First-principles data

AgZnPt2 in P4/mmm, ε_biax = -3% in the (001) plane by GGA-PBEsol (remark: doubtful) → density of electronic states g(E) within roughly 0.2 eV on either side of the Fermi level 0.544 states/eV per atom, Fermi-surface average of v_F 4.993 10⁵ m/s, E_strained − E_unstrained 18.53 meV per atom